Simulation summary

Ag3Ge5P6 (space group No. 217) (carriers: electrons) was studied in HSE06 with spin-orbit coupling where it matters, over all directions, where its CBM effective mass equals 0.22 m₀.

KAgGaAlO4 (space group P21) was studied in r2SCAN+rVV10, without spin-orbit coupling, over all directions, where its CBM effective mass equals 0.42 m₀.